Computed values

r²SCAN run on WVZr(013) slab [Imma] finished: surface energy per unit area = 2.5 J m-2